Calculated properties

According to DFT (r2SCAN), Sr-doped tetragonal (P42/nmc) Hf0.5Zr0.5O2 with Sr on 3.12% of cation sites and compensating vacancies on 1.56% of O sites (clamped to the polar phase's (111) plane at +3% biaxial strain, in its own lowest orientation, one quasi-random Zr16Hf15SrO63 cell) (remark: the same calculation in r2SCAN+rVV10 missed its lab check; the tetragonal cell is distorted, and is tetragonal only on average) has a total energy relative to the ferroelectric orthorhombic (Pca2_1) film of -2.6 meV per formula unit.
According to DFT (r2SCAN), interstitial Mo in amorphous Ta3N5 (charge +5, mean over cells' lowest sites) (remark: a learned potential made the glass) has an atoms-in-molecules (AIM) charge on Mo of 2.19 e and a net magnetic moment (spin) of 1 μB.
According to DFT (r2SCAN), HfO2 (hafnium oxide) [Pca2_1, no. 29] (polar orthorhombic structure, axes b < c < a, in shear on (001) along [010], other stresses relaxed) has an ε_⊥ (normal to the slip plane) at shear strain γ = 1.4% of 0.0 %, an ε_⊥ (normal to the slip plane) at shear strain γ = 3.5% of 0.0 %, an ε_⊥ (normal to the slip plane) at shear strain γ = 7% of 0.1 %, an ε_⊥ (normal to the slip plane) at shear strain γ = 8.8% of 0.2 %, an ε_⊥ (normal to the slip plane) at shear strain γ = 10.5% of 0.3 % and an ε_⊥ (normal to the slip plane) at shear strain γ = 10.9% of 0.4 %.
At the HISS level, a complex of a phosphorus atom occupying a nitrogen lattice site and a gallium interstitial in wurtzite gallium nitride [P6_3mc, no. 186] (net spin 1 μB at charge +2 and 0 μB at charge +1) (remark: one charge is never the lowest (negative U); such barriers missed their lab check, and real ones can be far lower) shows a classical activation energy for electron capture at charge +2, from the CC diagram of 0.36 eV, an electron capture barrier from Marcus theory (initial charge state +2) of 0.22 eV, a classical barrier for hole capture at charge state +1 (configuration-coordinate diagram) of 0.55 eV and a hole capture barrier from Marcus theory (initial charge state +1) of 0.42 eV.